Computed values

* WNiB in Pnma: DFT-PBEsol volume 10.2 Å³ per atom